[LAK on r2SCAN geometries] indium gallium oxide (amorphous, 1 In per 5 Ga), O atom (bonded to 3 Ga at 1.83 to 2.30 Å), pristine structure from quench run 6 (remark: such values missed their lab check; a learned potential made the glass): quadrupole coupling C_Q of ¹⁷O = 5.24 MHz